Relaxed structures from a DFT study of Mg on Ag's site at the 1/2⟨110⟩ edge dislocation in Ag (Fm-3m)

They can include metastable forms and reference structures, such as a clean host or a free molecule. Learned potentials proposed many of the starting structures, and made any amorphous part.

The defect in the dipole's cell (Ag743Mg), relaxed in PBEsol with the first 502 atoms held:
744
Lattice="44.7243 0 0 0.0742 28.0606 2.4825 0 0 9.93" pbc="T T T"
Ag 17.828 1.309 0.727
Ag 14.84 1.382 0.706
Ag 21.371 8.113 0.733
Ag 26.768 0.944 0.816
Ag 29.738 0.881 0.825
Ag 32.713 0.858 0.827
Ag 35.686 0.871 0.828
Ag 38.652 0.923 0.821
Ag 41.619 1.02 0.801
Ag 23.794 1.052 0.793
Ag 20.813 1.187 0.76
Ag 2.205 8.219 0.763
Ag 18.615 8.267 0.823
Ag 4.942 8.344 0.886
Ag 15.89 8.344 0.969
Ag 7.666 8.354 1.034
Ag 10.408 8.318 1.119
Ag 13.159 8.323 1.093
Ag 7.291 3.689 1.427
Ag 10.323 3.689 1.405
Ag 13.361 3.683 1.412
Ag 16.388 3.652 1.448
Ag 22.384 3.413 1.539
Ag 1.283 3.509 1.516
Ag 19.396 3.549 1.497
Ag 4.277 3.631 1.471
Ag 28.517 10.221 1.529
Ag 31.339 10.193 1.513
Ag 34.165 10.188 1.512
Ag 36.99 10.206 1.524
Ag 39.812 10.262 1.542
Ag 28.304 3.215 1.581
Ag 31.247 3.175 1.585
Ag 34.188 3.17 1.587
Ag 37.128 3.201 1.586
Ag 25.353 3.294 1.567
Ag 40.073 3.27 1.574
Ag 43.03 3.377 1.551
Ag 25.702 10.288 1.553
Ag 22.903 10.407 1.585
Ag 42.62 10.367 1.566
Ag 20.121 10.562 1.635
Ag 39.712 17.345 1.584
Ag 25.831 17.373 1.585
Ag 17.342 10.686 1.708
Ag 23.053 17.515 1.652
Ag 20.268 17.665 1.696
Ag 17.464 17.769 1.726
Ag 14.562 10.723 1.789
Ag 8.808 5.973 2.09
Ag 11.844 5.965 2.076
Ag 14.892 5.957 2.115
Ag 32.773 19.72 2.148
Ag 17.975 5.896 2.209
Ag 5.738 5.956 2.161
Ag 30.025 19.703 2.204
Ag 35.52 19.691 2.205
Ag 41.464 5.625 2.344
Ag 23.972 5.651 2.331
Ag 44.409 5.737 2.311
Ag 21.005 5.773 2.288
Ag 2.676 5.865 2.253
Ag 32.761 12.556 2.338
Ag 27.299 19.698 2.344
Ag 38.246 19.675 2.345
Ag 29.819 5.511 2.363
Ag 32.726 5.492 2.366
Ag 35.631 5.503 2.367
Ag 38.542 5.545 2.361
Ag 26.904 5.562 2.354
Ag 27.154 12.611 2.386
Ag 29.958 12.569 2.353
Ag 35.565 12.558 2.35
Ag 38.371 12.588 2.378
Ag 24.356 12.707 2.422
Ag 41.173 12.672 2.41
Ag 21.567 12.853 2.458
Ag 18.78 12.996 2.5
Ag 24.57 19.807 2.48
Ag 40.269 26.726 2.541
Ag 25.29 26.754 2.535
Ag 22.306 26.885 2.501
Ag 19.326 27.015 2.471
Ag 16.354 27.112 2.452
Ag 15.985 13.076 2.55
Ag 21.801 19.961 2.551
Ag 18.983 20.08 2.573
Ag 31.277 26.631 2.572
Ag 34.289 26.625 2.573
Ag 37.287 26.649 2.564
Ag 28.276 26.666 2.561
Ag 19.32 1.252 3.226
Ag 13.339 1.399 3.183
Ag 16.335 1.353 3.197
Ag 31.307 7.837 3.17
Ag 34.17 7.833 3.171
Ag 25.595 7.933 3.179
Ag 28.447 7.867 3.174
Ag 37.033 7.854 3.174
Ag 39.893 7.911 3.177
Ag 22.768 8.042 3.195
Ag 42.737 8.008 3.181
Ag 0.821 8.142 3.21
Ag 28.582 14.949 3.192
Ag 31.373 14.935 3.154
Ag 34.161 14.929 3.153
Ag 36.953 14.933 3.188
Ag 25.787 15.014 3.243
Ag 39.749 14.986 3.238
Ag 28.253 0.907 3.305
Ag 31.225 0.865 3.309
Ag 34.2 0.86 3.31
Ag 37.169 0.891 3.308
Ag 25.282 0.993 3.289
Ag 40.134 0.966 3.295
Ag 22.304 1.118 3.26
Ag 43.105 1.082 3.269
Ag 19.987 8.192 3.252
Ag 3.578 8.291 3.299
Ag 22.998 15.146 3.287
Ag 20.211 15.298 3.324
Ag 17.251 8.322 3.375
Ag 6.304 8.363 3.445
Ag 17.415 15.407 3.36
Ag 20.63 22.358 3.43
Ag 17.692 22.455 3.404
Ag 14.527 8.338 3.522
Ag 23.609 22.231 3.481
Ag 9.034 8.334 3.572
Ag 11.785 8.315 3.603
Ag 26.657 22.117 3.568
Ag 38.895 22.092 3.571
Ag 29.737 22.073 3.653
Ag 32.779 22.068 3.678
Ag 35.819 22.06 3.653
Ag 5.781 3.67 3.93
Ag 8.806 3.692 3.894
Ag 11.843 3.686 3.887
Ag 14.876 3.675 3.91
Ag 32.771 17.316 3.92
Ag 35.542 17.3 3.949
Ag 23.871 3.349 4.037
Ag 41.549 3.32 4.047
Ag 44.516 3.442 4.017
Ag 20.892 3.481 4.002
Ag 2.778 3.575 3.977
Ag 17.894 3.609 3.955
Ag 27.108 10.249 4.022
Ag 29.928 10.204 4.002
Ag 32.752 10.188 3.993
Ag 35.578 10.193 3.999
Ag 38.402 10.228 4.015
Ag 24.3 10.341 4.05
Ag 41.218 10.309 4.035
Ag 27.222 17.332 4.026
Ag 30.001 17.311 3.951
Ag 38.321 17.31 4.025
Ag 26.83 3.249 4.058
Ag 29.776 3.19 4.066
Ag 32.718 3.168 4.068
Ag 35.658 3.181 4.069
Ag 38.599 3.23 4.064
Ag 44.016 10.436 4.065
Ag 21.511 10.482 4.09
Ag 24.442 17.438 4.104
Ag 18.733 10.634 4.151
Ag 15.952 10.715 4.233
Ag 21.663 17.594 4.159
Ag 18.868 17.723 4.195
Ag 22.225 24.591 4.223
Ag 19.252 24.716 4.192
Ag 13.175 10.72 4.3
Ag 31.262 24.349 4.346
Ag 34.299 24.343 4.347
Ag 28.23 24.369 4.316
Ag 37.328 24.352 4.319
Ag 25.218 24.456 4.268
Ag 16.433 5.937 4.64
Ag 7.278 5.972 4.6
Ag 10.327 5.968 4.559
Ag 13.363 5.963 4.571
Ag 31.397 19.716 4.645
Ag 34.149 19.71 4.645
Ag 19.499 5.839 4.736
Ag 4.199 5.92 4.693
Ag 28.363 5.532 4.842
Ag 31.273 5.498 4.847
Ag 34.178 5.494 4.849
Ag 37.086 5.52 4.848
Ag 25.441 5.602 4.827
Ag 40.001 5.581 4.837
Ag 22.495 5.708 4.795
Ag 42.932 5.678 4.812
Ag 1.173 5.801 4.769
Ag 31.359 12.56 4.825
Ag 34.163 12.555 4.823
Ag 36.968 12.568 4.845
Ag 28.661 19.69 4.751
Ag 36.885 19.673 4.752
Ag 28.556 12.584 4.85
Ag 39.773 12.623 4.877
Ag 25.754 12.651 4.886
Ag 22.96 12.776 4.922
Ag 25.937 19.738 4.901
Ag 17.839 27.069 4.942
Ag 20.174 12.93 4.96
Ag 17.383 13.045 5.007
Ag 23.192 19.886 5.006
Ag 20.397 20.026 5.048
Ag 26.782 26.703 5.033
Ag 38.779 26.68 5.037
Ag 23.798 26.817 5.001
Ag 20.815 26.952 4.968
Ag 29.774 26.643 5.051
Ag 32.783 26.625 5.056
Ag 35.791 26.632 5.053
Ag 32.767 14.932 5.63
Ag 35.556 14.927 5.65
Ag 20.813 1.187 5.725
Ag 17.828 1.309 5.692
Ag 14.84 1.382 5.671
Ag 29.877 7.848 5.654
Ag 32.739 7.832 5.652
Ag 35.602 7.84 5.655
Ag 27.019 7.895 5.659
Ag 38.464 7.878 5.658
Ag 24.177 7.982 5.667
Ag 41.318 7.954 5.66
Ag 21.371 8.113 5.698
Ag 44.147 8.07 5.673
Ag 2.206 8.219 5.728
Ag 29.979 14.938 5.652
Ag 38.352 14.95 5.695
Ag 27.184 14.973 5.7
Ag 24.391 15.073 5.749
Ag 26.768 0.944 5.781
Ag 29.738 0.881 5.79
Ag 32.713 0.858 5.792
Ag 35.686 0.87 5.793
Ag 38.651 0.923 5.786
Ag 41.619 1.02 5.766
Ag 23.794 1.052 5.758
Ag 18.615 8.267 5.788
Ag 21.605 15.224 5.789
Ag 18.814 15.36 5.824
Ag 4.942 8.344 5.851
Ag 15.89 8.344 5.934
Ag 22.113 22.297 5.934
Ag 19.157 22.411 5.897
Ag 7.666 8.354 5.999
Ag 25.123 22.168 6.002
Ag 10.408 8.318 6.084
Ag 13.159 8.323 6.058
Ag 28.201 22.086 6.099
Ag 37.353 22.067 6.1
Ag 31.261 22.07 6.155
Ag 34.295 22.064 6.155
Ag 4.277 3.631 6.436
Ag 7.291 3.689 6.392
Ag 10.324 3.689 6.37
Ag 13.361 3.683 6.378
Ag 16.388 3.652 6.413
Ag 31.386 17.315 6.411
Ag 34.156 17.31 6.41
Ag 28.304 3.215 6.546
Ag 25.353 3.294 6.532
Ag 40.073 3.27 6.54
Ag 22.384 3.413 6.504
Ag 43.03 3.377 6.516
Ag 1.283 3.509 6.481
Ag 19.396 3.549 6.462
Ag 28.517 10.221 6.494
Ag 31.34 10.193 6.478
Ag 34.165 10.188 6.477
Ag 36.99 10.206 6.489
Ag 25.702 10.289 6.518
Ag 39.812 10.262 6.507
Ag 42.62 10.367 6.531
Ag 28.612 17.314 6.467
Ag 36.931 17.296 6.466
Ag 39.712 17.345 6.549
Ag 25.831 17.373 6.55
Ag 31.247 3.175 6.55
Ag 34.188 3.17 6.552
Ag 37.128 3.201 6.55
Ag 22.903 10.407 6.55
Ag 20.121 10.562 6.6
Ag 23.053 17.515 6.617
Ag 17.343 10.687 6.673
Ag 20.268 17.665 6.661
Ag 17.464 17.769 6.691
Ag 23.719 24.522 6.727
Ag 20.736 24.657 6.689
Ag 17.773 24.765 6.664
Ag 14.563 10.723 6.754
Ag 32.781 24.347 6.833
Ag 35.816 24.342 6.819
Ag 26.722 24.403 6.775
Ag 29.744 24.354 6.817
Ag 38.835 24.379 6.779
Ag 11.843 5.965 7.041
Ag 5.738 5.956 7.126
Ag 8.807 5.973 7.055
Ag 14.893 5.957 7.08
Ag 32.773 19.72 7.113
Ag 2.676 5.865 7.218
Ag 17.974 5.896 7.174
Ag 30.026 19.703 7.169
Ag 35.52 19.691 7.17
Ag 29.819 5.511 7.328
Ag 32.726 5.492 7.331
Ag 35.631 5.503 7.332
Ag 38.542 5.546 7.326
Ag 26.904 5.562 7.319
Ag 41.464 5.625 7.309
Ag 23.972 5.651 7.296
Ag 44.409 5.737 7.276
Ag 21.005 5.773 7.252
Ag 29.958 12.569 7.318
Ag 32.761 12.556 7.303
Ag 35.565 12.558 7.314
Ag 38.371 12.589 7.343
Ag 27.299 19.698 7.309
Ag 38.246 19.675 7.31
Ag 27.154 12.611 7.351
Ag 24.356 12.707 7.386
Ag 41.173 12.673 7.375
Ag 21.567 12.853 7.423
Ag 24.57 19.807 7.445
Ag 19.326 27.015 7.436
Ag 16.354 27.112 7.416
Ag 18.78 12.996 7.465
Ag 15.985 13.076 7.515
Ag 21.801 19.961 7.516
Ag 18.983 20.08 7.538
Ag 31.277 26.631 7.537
Ag 34.289 26.625 7.538
Ag 37.287 26.649 7.529
Ag 28.276 26.666 7.526
Ag 40.269 26.726 7.506
Ag 25.29 26.754 7.5
Ag 22.306 26.885 7.466
Ag 13.339 1.398 8.148
Ag 31.307 7.837 8.135
Ag 34.17 7.833 8.136
Ag 25.595 7.933 8.144
Ag 28.447 7.867 8.139
Ag 37.033 7.854 8.139
Ag 39.893 7.911 8.141
Ag 42.737 8.008 8.146
Ag 31.374 14.934 8.119
Ag 34.161 14.929 8.118
Ag 22.304 1.118 8.225
Ag 43.105 1.082 8.234
Ag 19.32 1.252 8.191
Ag 16.335 1.353 8.162
Ag 22.768 8.043 8.16
Ag 0.821 8.142 8.175
Ag 19.987 8.192 8.217
Ag 28.582 14.949 8.157
Ag 36.954 14.932 8.153
Ag 25.787 15.014 8.208
Ag 39.749 14.986 8.203
Ag 28.253 0.907 8.27
Ag 31.225 0.865 8.274
Ag 34.2 0.86 8.275
Ag 37.169 0.891 8.273
Ag 25.282 0.993 8.254
Ag 40.134 0.966 8.26
Ag 3.578 8.291 8.264
Ag 17.251 8.322 8.34
Ag 22.998 15.146 8.252
Ag 20.211 15.298 8.289
Ag 17.414 15.407 8.325
Ag 6.304 8.363 8.41
Ag 23.609 22.231 8.445
Ag 20.63 22.358 8.395
Ag 17.692 22.455 8.369
Ag 9.034 8.333 8.537
Ag 14.527 8.338 8.487
Ag 26.657 22.117 8.533
Ag 38.895 22.092 8.536
Ag 11.785 8.315 8.568
Ag 29.736 22.073 8.618
Ag 32.778 22.068 8.644
Ag 35.819 22.06 8.618
Ag 2.778 3.575 8.942
Ag 17.894 3.609 8.92
Ag 5.782 3.67 8.895
Ag 8.805 3.692 8.86
Ag 11.843 3.686 8.852
Ag 14.877 3.675 8.874
Ag 30 17.311 8.915
Ag 32.771 17.316 8.884
Ag 35.542 17.3 8.913
Ag 26.83 3.249 9.023
Ag 29.776 3.19 9.031
Ag 32.718 3.168 9.033
Ag 35.658 3.181 9.034
Ag 38.599 3.23 9.029
Ag 23.871 3.349 9.002
Ag 41.55 3.319 9.012
Ag 44.516 3.442 8.982
Ag 20.893 3.481 8.967
Ag 27.108 10.249 8.987
Ag 29.928 10.204 8.967
Ag 32.752 10.188 8.958
Ag 35.578 10.193 8.964
Ag 38.402 10.228 8.98
Ag 24.3 10.341 9.015
Ag 41.218 10.309 9
Ag 44.016 10.436 9.03
Ag 27.222 17.332 8.99
Ag 38.321 17.309 8.989
Ag 21.51 10.483 9.055
Ag 18.732 10.634 9.116
Ag 24.442 17.438 9.068
Ag 21.663 17.594 9.123
Ag 15.952 10.715 9.198
Ag 18.868 17.723 9.159
Ag 25.218 24.456 9.233
Ag 22.225 24.591 9.188
Ag 19.252 24.716 9.157
Ag 13.175 10.721 9.265
Ag 31.262 24.349 9.311
Ag 34.3 24.343 9.312
Ag 28.231 24.369 9.281
Ag 37.328 24.352 9.284
Ag 10.328 5.968 9.524
Ag 13.363 5.963 9.535
Ag 16.434 5.937 9.606
Ag 7.278 5.973 9.566
Ag 31.397 19.716 9.609
Ag 34.149 19.71 9.609
Ag 1.173 5.801 9.734
Ag 19.5 5.839 9.701
Ag 4.199 5.92 9.658
Ag 28.661 19.69 9.715
Ag 36.885 19.673 9.716
Ag 28.363 5.532 9.807
Ag 31.273 5.498 9.812
Ag 34.178 5.494 9.814
Ag 37.086 5.52 9.813
Ag 25.441 5.602 9.792
Ag 40.001 5.581 9.802
Ag 22.495 5.708 9.76
Ag 42.932 5.678 9.777
Ag 28.556 12.584 9.816
Ag 31.36 12.56 9.79
Ag 34.163 12.555 9.788
Ag 36.968 12.568 9.81
Ag 39.773 12.623 9.842
Ag 25.754 12.651 9.851
Ag 22.961 12.776 9.887
Ag 20.174 12.93 9.925
Ag 25.937 19.739 9.865
Ag 20.815 26.952 9.932
Ag 17.839 27.069 9.906
Ag 17.383 13.045 9.972
Ag 23.192 19.886 9.97
Ag 20.397 20.026 10.012
Ag 29.774 26.643 10.015
Ag 32.783 26.625 10.02
Ag 35.791 26.632 10.017
Ag 26.782 26.703 9.997
Ag 38.779 26.68 10.001
Ag 23.798 26.817 9.965
Ag 29.877 7.848 10.619
Ag 32.739 7.832 10.617
Ag 35.602 7.84 10.62
Ag 27.019 7.895 10.624
Ag 38.464 7.878 10.623
Ag 24.177 7.982 10.632
Ag 41.318 7.954 10.625
Ag 44.147 8.07 10.638
Ag 29.979 14.938 10.616
Ag 32.767 14.932 10.595
Ag 35.557 14.928 10.613
Ag 38.352 14.95 10.66
Ag 27.184 14.973 10.664
Ag 24.391 15.073 10.713
Ag 21.605 15.224 10.753
Ag 18.814 15.36 10.788
Ag 22.113 22.297 10.898
Ag 19.158 22.411 10.861
Ag 25.123 22.168 10.966
Ag 28.2 22.085 11.064
Ag 31.261 22.07 11.119
Ag 34.295 22.064 11.119
Ag 37.354 22.067 11.065
Ag 28.612 17.314 11.432
Ag 31.387 17.315 11.375
Ag 34.156 17.31 11.374
Ag 36.93 17.296 11.43
Ag 17.773 24.765 11.628
Ag 26.722 24.403 11.739
Ag 38.835 24.379 11.743
Ag 23.719 24.522 11.691
Ag 20.736 24.657 11.653
Ag 32.781 24.346 11.797
Ag 35.816 24.342 11.783
Ag 29.744 24.354 11.781
Ag 2.851 1.278 0.739
Ag 5.831 1.371 0.712
Ag 8.823 1.407 0.7
Ag 11.835 1.408 0.699
Ag 44.594 1.15 0.772
Ag 0.684 10.513 1.605
Ag 3.462 10.659 1.667
Ag 6.243 10.732 1.75
Ag 42.49 17.479 1.652
Ag 0.551 17.631 1.697
Ag 3.355 17.749 1.723
Ag 6.172 17.813 1.746
Ag 14.647 17.823 1.748
Ag 9.02 10.729 1.817
Ag 11.79 10.718 1.832
Ag 8.995 17.845 1.757
Ag 11.822 17.844 1.76
Ag 43.965 12.809 2.443
Ag 7.437 27.154 2.443
Ag 10.41 27.179 2.445
Ag 13.383 27.163 2.445
Ag 2.026 12.96 2.482
Ag 4.818 13.066 2.529
Ag 40.976 19.774 2.482
Ag 43.249 26.849 2.509
Ag 1.501 26.984 2.479
Ag 4.472 27.09 2.454
Ag 7.614 13.104 2.578
Ag 10.404 13.104 2.605
Ag 13.192 13.098 2.594
Ag 43.744 19.926 2.556
Ag 1.836 20.053 2.573
Ag 4.686 20.139 2.58
Ag 7.551 20.187 2.582
Ag 10.416 20.203 2.582
Ag 13.277 20.192 2.584
Ag 16.135 20.155 2.579
Ag 1.361 1.216 3.238
Ag 4.34 1.331 3.207
Ag 7.324 1.395 3.187
Ag 10.327 1.41 3.18
Ag 42.54 15.107 3.281
Ag 0.602 15.26 3.318
Ag 3.396 15.386 3.352
Ag 6.198 15.45 3.389
Ag 9.003 15.478 3.41
Ag 11.807 15.476 3.414
Ag 14.612 15.459 3.394
Ag 0.193 22.326 3.435
Ag 3.131 22.431 3.404
Ag 6.053 22.5 3.384
Ag 8.964 22.537 3.386
Ag 11.869 22.541 3.389
Ag 14.775 22.514 3.392
Ag 41.941 22.197 3.485
Ag 2.073 10.59 4.115
Ag 41.101 17.404 4.103
Ag 4.852 10.708 4.189
Ag 43.88 17.557 4.159
Ag 1.949 17.696 4.194
Ag 4.761 17.788 4.22
Ag 7.583 17.834 4.238
Ag 10.41 17.846 4.243
Ag 13.235 17.836 4.237
Ag 16.056 17.801 4.22
Ag 43.327 24.556 4.23
Ag 1.575 24.684 4.197
Ag 4.53 24.783 4.172
Ag 7.473 24.843 4.164
Ag 16.298 24.805 4.175
Ag 10.413 24.866 4.168
Ag 13.354 24.854 4.17
Ag 7.633 10.737 4.271
Ag 10.405 10.721 4.314
Ag 40.337 24.427 4.273
Ag 42.57 12.735 4.908
Ag 0.633 12.886 4.944
Ag 39.609 19.71 4.902
Ag 2.989 27.039 4.947
Ag 5.955 27.129 4.927
Ag 14.869 27.143 4.93
Ag 8.921 27.169 4.925
Ag 11.896 27.173 4.927
Ag 3.421 13.021 4.987
Ag 6.216 13.091 5.038
Ag 42.353 19.851 5.01
Ag 41.759 26.784 5.008
Ag 44.739 26.916 4.976
Ag 9.01 13.106 5.078
Ag 11.798 13.101 5.087
Ag 14.588 13.091 5.057
Ag 0.423 19.993 5.052
Ag 3.255 20.101 5.06
Ag 17.561 20.122 5.059
Ag 6.118 20.168 5.062
Ag 8.988 20.198 5.065
Ag 11.846 20.2 5.067
Ag 14.706 20.178 5.064
Ag 44.595 1.148 5.736
Ag 2.851 1.278 5.704
Ag 5.831 1.371 5.677
Ag 8.823 1.407 5.664
Ag 11.834 1.407 5.663
Ag 41.146 15.038 5.743
Ag 43.932 15.183 5.782
Ag 1.997 15.329 5.817
Ag 4.796 15.428 5.852
Ag 16.014 15.439 5.86
Ag 7.601 15.472 5.883
Ag 10.407 15.478 5.898
Ag 13.21 15.47 5.889
Ag 43.437 22.262 5.939
Ag 1.669 22.381 5.9
Ag 4.596 22.47 5.874
Ag 7.507 22.522 5.866
Ag 10.414 22.541 5.87
Ag 13.32 22.531 5.873
Ag 16.232 22.489 5.879
Ag 40.428 22.137 6.005
Ag 0.684 10.512 6.569
Ag 3.462 10.659 6.632
Ag 42.49 17.479 6.617
Ag 6.002 24.823 6.646
Ag 8.941 24.858 6.648
Ag 6.243 10.732 6.715
Ag 0.548 17.63 6.661
Ag 3.351 17.747 6.689
Ag 6.171 17.817 6.714
Ag 8.999 17.842 6.723
Ag 11.825 17.843 6.724
Ag 14.647 17.823 6.712
Ag 41.835 24.488 6.733
Ag 0.093 24.622 6.694
Ag 3.056 24.737 6.666
Ag 14.825 24.834 6.654
Ag 11.882 24.863 6.651
Ag 9.02 10.729 6.782
Ag 11.791 10.716 6.797
Ag 43.964 12.809 7.408
Ag 2.025 12.957 7.446
Ag 40.976 19.774 7.447
Ag 1.504 26.98 7.442
Ag 4.472 27.089 7.419
Ag 7.437 27.154 7.408
Ag 10.407 27.175 7.408
Ag 13.383 27.163 7.41
Ag 4.818 13.066 7.493
Ag 7.614 13.104 7.543
Ag 43.744 19.926 7.519
Ag 1.836 20.051 7.542
Ag 4.687 20.14 7.542
Ag 7.551 20.187 7.544
Ag 13.277 20.192 7.547
Ag 16.135 20.155 7.544
Ag 43.25 26.848 7.473
Ag 10.405 13.101 7.57
Ag 13.192 13.098 7.559
Ag 10.416 20.2 7.551
Ag 10.327 1.41 8.145
Ag 1.36 1.216 8.203
Ag 4.34 1.331 8.172
Ag 7.325 1.395 8.152
Ag 42.54 15.107 8.246
Ag 0.601 15.259 8.283
Ag 3.392 15.38 8.315
Ag 6.198 15.452 8.351
Ag 9.007 15.472 8.374
Ag 11.809 15.475 8.379
Ag 14.612 15.459 8.359
Ag 41.941 22.197 8.449
Ag 0.197 22.324 8.399
Ag 3.136 22.429 8.369
Ag 6.052 22.504 8.352
Ag 8.959 22.535 8.352
Ag 11.866 22.539 8.354
Ag 14.775 22.514 8.357
Ag 2.073 10.59 9.08
Ag 41.101 17.404 9.068
Ag 43.88 17.557 9.125
Ag 4.53 24.786 9.139
Ag 7.472 24.846 9.131
Ag 16.298 24.805 9.14
Ag 10.411 24.865 9.132
Ag 13.353 24.853 9.134
Ag 4.852 10.707 9.154
Ag 7.633 10.736 9.235
Ag 1.947 17.694 9.158
Ag 4.759 17.785 9.182
Ag 7.586 17.831 9.199
Ag 10.411 17.845 9.207
Ag 13.236 17.836 9.203
Ag 16.056 17.801 9.185
Ag 40.337 24.427 9.238
Ag 43.329 24.555 9.194
Ag 1.577 24.683 9.161
Ag 10.405 10.72 9.279
Ag 42.57 12.736 9.874
Ag 0.633 12.886 9.909
Ag 39.608 19.71 9.867
Ag 44.74 26.916 9.94
Ag 2.989 27.04 9.912
Ag 5.954 27.13 9.893
Ag 14.869 27.142 9.894
Ag 8.922 27.17 9.89
Ag 11.895 27.173 9.891
Ag 3.421 13.021 9.952
Ag 6.216 13.091 10.002
Ag 9.01 13.105 10.043
Ag 14.588 13.092 10.022
Ag 42.351 19.851 9.974
Ag 0.417 19.993 10.017
Ag 3.258 20.101 10.024
Ag 17.563 20.123 10.024
Mg 6.119 20.168 10.028
Ag 8.984 20.198 10.03
Ag 11.852 20.2 10.032
Ag 14.709 20.178 10.029
Ag 41.759 26.783 9.972
Ag 11.798 13.101 10.052
Ag 41.146 15.038 10.708
Ag 43.933 15.184 10.748
Ag 1.998 15.329 10.782
Ag 4.796 15.426 10.816
Ag 16.014 15.439 10.825
Ag 7.601 15.469 10.847
Ag 4.593 22.474 10.843
Ag 7.509 22.525 10.835
Ag 10.416 22.542 10.836
Ag 13.321 22.531 10.837
Ag 16.232 22.489 10.844
Ag 10.406 15.479 10.863
Ag 13.209 15.47 10.855
Ag 43.437 22.262 10.903
Ag 1.666 22.382 10.865
Ag 40.428 22.137 10.97
Ag 3.05 24.744 11.633
Ag 6.002 24.821 11.614
Ag 14.825 24.834 11.618
Ag 8.947 24.865 11.615
Ag 11.883 24.864 11.616
Ag 41.835 24.488 11.697
Ag 0.092 24.623 11.659
